When the (111) surface of CuNi3 (space group Pm-3m) (4.0 Å film) is calculated with DFT-PBE (remark: doubtful), the magnetization M is 0.4 Bohr magnetons per atom.
When the (11-20) surface of CoCu (space group P-6m2) (8.6 Å film) is calculated with DFT-PBEsol, the magnetization M is 0.8 Bohr magnetons per atom.